Compound & Symmetry & Case & Method & Remark & ΔE$_{sub}$ [eV] \\
\hline
BaCaLi$_{2}$P$_{2}$ & P$\bar{3}$m1 & Sr atom occupying a Ba lattice site, on 1 of 4 sublattice sites & DFT-PBEsol & - & -0.03 \\
In2Al3P5 & Cm & Ga substituting for Al (site 2 of 3), 1 in 9 & r2SCAN+D4 & doubtful: it includes the strain energy of another functional's geometry & 0.49 \\
WSnS4 & P-3m1 & Cl substituting for S (site 3 of 4), 1 in 24 & N12 & doubtful: it includes the strain energy of another functional's geometry & 1.37 \\
indium vanadate-I & - & Hf atom occupying a vanadium lattice site (site 1 of 2), on 1 of 4 sublattice sites & DFT-PBEsol & doubtful: it relaxed to a cell whose proportions differ from the given one's by over 8% & 0.18 \\
D03-ordered triiron aluminide & - & Ir atom occupying a Fe lattice site (next to 8 Fe), on 1 of 24 sublattice sites & r2SCAN+rVV10 & doubtful: it includes the strain energy of another functional's geometry & -0.12 \\
MoS$_{4}$Se$_{2}$W$_{2}$ & P$\bar{6}$m2 & Bi atom occupying a Mo lattice site, on 1 of 4 sublattice sites & r2SCAN+D3(BJ) & - & 6.49 \\
Ba2AgO6I & R-3 & Br substituting for I, 1 in 4 & PBEsol+D3(BJ) & doubtful: it includes the strain energy of another functional's geometry & 3.81 \\
PtSeTe & C2/m & Sb atom occupying a Te lattice site, on 1 of 12 sublattice sites & DFT-PBEsol & - & -0.01 \\
InN$_{7}$Sc$_{5}$Y & R3m & Pb atom occupying a Sc lattice site (site 2 of 5), on 1 of 15 sublattice sites & r2SCAN+rVV10 & doubtful: it includes the strain energy of another functional's geometry & 7.39 \\
LiBa2AlS4 & P21/m & Cl substituting for S (site 1 of 3), 1 in 16 & r2SCAN+D3(BJ)-ATM & - & 1.01 \\
GeMo$_{3}$Nb$_{3}$Sn & R3 & Sb atom occupying a Sn lattice site, on 1 of 4 sublattice sites & PET-OMAD-S (machine-learned potential) & - & -0.27 \\
GaIn$_{3}$Pd$_{4}$Sr$_{2}$ & P$\bar{4}$m2 & Y atom occupying a Sr lattice site, on 1 of 8 sublattice sites & SOGGA & doubtful: it includes the strain energy of another functional's geometry & 0.07 \\
MgO$_{4}$V$_{2}$ & R3m & Au atom occupying a Mg lattice site (4-fold site), on 1 of 4 sublattice sites & mBEEF & doubtful: it includes the strain energy of another functional's geometry & 6.71 \\
Zr3AlC2 MAX phase & P63/mmc & In substituting for Zr (6-fold site), 1 in 18 & r2SCAN-L & doubtful: it includes the strain energy of another functional's geometry & 5.22 \\
Ba3SiO5 & I4/mcm & Rh substituting for Si, 1 in 4 & MACE-MPA-0 (machine-learned potential) & - & 8.82 \\
2H-tantalum diselenide & - & Nb atom occupying a Ta lattice site, on 1 of 8 sublattice sites & rev-vdW-DF2 & - & -0.12 \\
stannite-type CZTSe & - & Li atom occupying a Cu lattice site, on 1 of 10 sublattice sites & MACE-MPA-0 (machine-learned potential) & - & -1.67 \\
CuAu-type copper indium sulfide & - & Ta atom occupying an In lattice site, on 1 of 8 sublattice sites & r2SCAN+SOC & - & 1.08 \\
6H-SiC & P63mc & Se substituting for Si (site 3 of 3), 1 in 24 & DFT-PBEsol & - & 5.68 \\
IrPdTi$_{6}$ & Pm$\bar{3}$ & Cu atom occupying an Ir lattice site, on 1 of 4 sublattice sites & DFT (LDA) & doubtful: it includes the strain energy of another functional's geometry & 2.01 \\
D024 Pd$_{3}$Ti & P6$_{3}$/mmc & Nb atom occupying a Ti lattice site (site 1 of 2), on 1 of 12 sublattice sites & DFT-r2SCAN & - & 1.06 \\
S$_{5}$Se$_{3}$Sn$_{3}$Zr & P3m1 & Te atom occupying a S lattice site (site 3 of 5), on 1 of 15 sublattice sites & HSE06+D3(BJ) & - & 1.31 \\
AsSc$_{3}$Te$_{3}$ & P2$_{1}$/m & Sb atom occupying an As lattice site, on 1 of 4 sublattice sites & DFT-PBEsol & - & 0.99 \\
Pt$_{3}$S$_{5}$Se$_{5}$Ti$_{2}$ & P1 & Ta atom occupying a Ti lattice site (next to 3 S and 3 Se), on 1 of 4 sublattice sites & r2SCAN+D3(BJ) & - & 1.11 \\
GeMn$_{2}$Pt & P4/mmm & Zn atom occupying a Ge lattice site, on 1 of 8 sublattice sites & DFT-r2SCAN & - & -0.27 \\
CaIrLaSr$_{2}$ & P4/mmm & Au atom occupying an Ir lattice site, on 1 of 6 sublattice sites & DFT-HSE06 & - & -0.43 \\
Hf2S & P63/mmc & Mg substituting for Hf, 1 in 16 & DFT-r2SCAN & - & 0.64 \\
Ti3Ta2C4 & C2/m & Nb substituting for Ta, 1 in 6 & r2SCAN-L & doubtful: it includes the strain energy of another functional's geometry & 0.06 \\
Rh2O3(II)-type alumina & - & Co atom occupying an Al lattice site, on 1 of 16 sublattice sites & DFT-PBEsol & - & 5.23 \\
Hf$_{6}$In$_{2}$Ru & P$\bar{6}$2m & Ag atom occupying an In lattice site, on 1 of 6 sublattice sites & r2SCAN+SOC & doubtful: it includes the strain energy of another functional's geometry & 1.24 \\
BeK$_{2}$O$_{2}$ & P2$_{1}$/c & N atom occupying an O lattice site (next to 1 Be), on 1 of 16 sublattice sites & MACE-MPA-0 (machine-learned potential) & - & 5.54 \\
Fe6AlSi & P4/mmm & Ga substituting for Si, 1 in 4 & PET-OMat-S (machine-learned potential) & - & 0.61 \\